Within HISS, interstitial hydrogen near the interface between SiO2 and Si(111) (1.2 Å into the amorphous SiO2 from interface 2, bonded to 1 O at charge +1, bonded to 1 Si at charge -1, Fermi level at the VBM of Si, against H2 molecules) (remark: one site in one model; not checked against measurements) is found to have a formation energy of the defect with charge q = +1 of 0.50 eV and a formation energy of the defect with charge q = -1 of 2.40 eV. Within RPBE//rev-vdW-DF2, CH adsorbed on the Rh(111) surface precovered with 7.9 × 10^14 O atoms/cm² (surface cell area 1.01 nm²) (remark: the same calculation in rev-vdW-DF2 missed its lab check on clean surfaces; the layer rearranges into a higher form than its reference, and a lower one may exist; the search may have missed a lower arrangement of the layer) is found to have a formation energy referenced to gas-phase CH4 and H2 of 1.88 eV and a change in adsorption energy relative to the clean surface (positive = weaker binding) of 0.86 eV. the CH3CH2CH2/Ru(0001) adsorption system was studied in RPBE//rev-vdW-DF2 (remark: the same calculation in rev-vdW-DF2 missed its lab check), where its formation energy referenced to gas-phase CH4 and H2 equals 2.60 eV. Within HSE06 (relaxed in HSE06), F interstitial in amorphous In-Ga-Zn-O (In:Ga:Zn = 2:1:1) (at a site where it rests at charge -1 as a fluoride ion, with F bonded to In at 2.15 Å, Zn at 2.19 Å, Ga at 2.28 Å, In at 2.61 Å, Fermi level at the conduction band minimum, against ½F2) (remark: a learned potential made the glass; not checked against measurements; one site in one model) is found to have a formation energy at charge -1 of -3.10 eV.